DFT results

polar orthorhombic HfO₂ [Pca2₁, orthorhombic], La-on-Hf substitution paired with a Zr-on-Hf substitution, charge 0, spin 1/2, about C1 symmetry, nucleus: O with 3 Hf at 2.11 to 2.24 Å and 1 La at 2.43 Å, 4.66 Å from the atom with the most spin by HSE06 (remark: a lower, rearranged state exists; the electron may be partly the host's own) => Fermi contact hyperfine coupling a_iso of ¹⁷O -3.76 MHz, ¹⁷O dipolar hyperfine coupling T (A∥ = a_iso + 2T) -2.95 MHz, ¹⁷O nuclear quadrupole coupling e²Qq/h -1.60 MHz, electric field gradient asymmetry parameter 0.87, Voronoi spin population of the atom 0.017 electrons, s-orbital spin population in the atom's PAW sphere 0.001 electrons
Co(EtCp)2 adsorbed on Co/Si-terminated CoSi2(110) by r2SCAN+rVV10//rev-vdW-DF2 (remark: the same calculation in rev-vdW-DF2 missed its lab check on binding energies) => harmonic ΔG_ads at 200 °C, 10 Pa -0.19 eV, harmonic ΔG_ads at 300 °C, 10 Pa 0.12 eV, harmonic ΔG_ads at 400 °C, 10 Pa 0.42 eV